formula & symmetry & case & theory & remark & result \\
\hline
SiC (silicon carbide) & F$\bar{4}$3m, cubic & γ-line for a rigid shift of 1/2[1$\bar{1}$0] on the (111) plane, shuffle-type slip, both in-plane axes shortened by 2% & r2SCAN & not checked against measurements & unstable stacking fault energy γ$_{usf}$ with relaxation only normal to the slip plane 4093 mJ/m²; fractional slip displacement at the energy maximum, relaxed only along the plane normal 0.5; maximum restoring stress, relaxation along the plane normal only 44.11 GPa \\
GaP (gallium phosphide) & P6$_3$mc, hexagonal & γ-line for a rigid shift of 1/3[$\bar{1}$2$\bar{1}$0] on the (10$\bar{1}$0) plane, narrowly spaced planes, interplanar spacing 1.11 Å & r2SCAN & not checked against measurements & unstable stacking fault energy γ$_{usf}$ with relaxation only normal to the slip plane 2015 mJ/m²; fractional slip displacement at the energy maximum, relaxed only along the plane normal 0.5; maximum restoring stress, relaxation along the plane normal only 25.24 GPa \\
InAs (indium arsenide) & P6$_3$mc, hexagonal & γ-line for a rigid shift of 1/3[2$\bar{1}$$\bar{1}$0] on the (0001) plane, on the shuffle plane & LDA on r2SCAN geometries & not checked against measurements & γ$_{us}$ (normal and lateral relaxation) 699 mJ/m² \\
C (carbon) & Fd$\bar{3}$m, cubic & γ-line for a rigid shift of 1/2[1$\bar{1}$0] on the (111) plane, shuffle set, n = 2×10²⁰ cm⁻³ & LDA on r2SCAN geometries & not checked against measurements & γ$_{us}$ (normal and lateral relaxation) 8881 mJ/m² \\
GaAs (gallium arsenide) & F$\bar{4}$3m, cubic & γ-line for a rigid shift of 1/2[1$\bar{1}$0] on the (111) plane, shuffle set, n = 10×10²⁰ cm⁻³ & LDA on r2SCAN geometries & not checked against measurements & unstable stacking fault energy γ$_{usf}$ with relaxation only normal to the slip plane 902 mJ/m² \\
BN (boron nitride) & F$\bar{4}$3m, cubic & γ-line for a rigid shift of 1/2[1$\bar{1}$0] on the (111) plane, on the shuffle plane, 3% out-of-plane compression, constant-stress work term included & r2SCAN & not checked against measurements & unstable stacking fault energy γ$_{usf}$ with relaxation only normal to the slip plane 8341 mJ/m²; fractional slip displacement at the energy maximum, relaxed only along the plane normal 0.5; maximum restoring stress, relaxation along the plane normal only 106.36 GPa \\
GaN (gallium nitride) & F$\bar{4}$3m, cubic & γ-line for a rigid shift of 1/2[1$\bar{1}$0] on the (111) plane, cut through the narrowly spaced double layer, i.e. the glide set & LDA on r2SCAN geometries & not checked against measurements & γ$_{us}$ (normal and lateral relaxation) 1894 mJ/m² \\
Ru (ruthenium) & Fm$\bar{3}$m, cubic & γ-line for a rigid shift of 1/6[11$\bar{2}$] on the (111) plane, slip on the plane next to an existing intrinsic fault, twin nucleation & RPBE on r2SCAN geometries & not checked against measurements & unstable stacking fault energy (also relaxed sideways, relative to the perfect crystal) 182 mJ/m² \\
AlAs (aluminum arsenide) & F$\bar{4}$3m, cubic & γ-line for a rigid shift of 1/6[11$\bar{2}$] on the (111) plane, glide set, ε$_{xx}$ = ε$_{yy}$ = −2% with z along the slip-plane normal & LDA on r2SCAN geometries & not checked against measurements & unstable stacking fault energy γ$_{usf}$ with relaxation only normal to the slip plane 1429 mJ/m²; generalized stacking fault energy (GSFE) at the end of the slip path, relaxed only normal to the fault plane 9.2 mJ/m² \\
InP & F-43m & slip by 1/2[1-10] on (110) & PBEsol on r2SCAN geometries & not checked against measurements & unstable stacking fault energy γ$_{usf}$ with relaxation only normal to the slip plane 1130 mJ/m² \\
BAs (boron arsenide) & F$\bar{4}$3m, cubic & γ-line for a rigid shift of 1/2[1$\bar{1}$0] on the (110) plane & PBEsol on r2SCAN geometries & not checked against measurements & unstable stacking fault energy γ$_{usf}$ with relaxation only normal to the slip plane 4070 mJ/m² \\
CdS (cadmium sulfide) & F$\bar{4}$3m, cubic & γ-line for a rigid shift of 1/2[1$\bar{1}$0] on the (110) plane & r2SCAN & not checked against measurements & γ$_{us}$ (normal and lateral relaxation) 641 mJ/m²; normalized displacement at the GSFE curve maximum, with sideways relaxation also allowed 0.5 \\